At the LAK level, TaV3Ga2C2 (P3m1) shows a density of states within about 0.4 eV of the Fermi level of 0.518 states/eV per atom.